Calculated properties

We ran r2SCAN+U on Ni2V4O9 in Cc and found that its bulk elastic modulus is 211 GPa.
We ran r2SCAN+rVV10 on YPSe2S2 in P-1 and found that its bulk elastic modulus is 24 GPa.
We ran r2SCAN on Sc2YS4 in Cmcm and found that its bulk elastic modulus is 89 GPa.
We ran r2SCAN+rVV10 on C5H6BiCl4N in Cc and found that its bulk elastic modulus is 14 GPa.
We ran r2SCAN+U on ZnCr2VO6 in P1 and found that its bulk elastic modulus is 210 GPa.
We ran r2SCAN on Sr5TaN5 in Pbcm and found that its bulk elastic modulus is 80 GPa.
We ran r2SCAN on ZnRhNiTa in I-4m2 and found that its bulk elastic modulus is 223 GPa.
When Zn5PdCa6 in Cmmm is calculated with r2SCAN, the bulk elastic modulus is 40 GPa.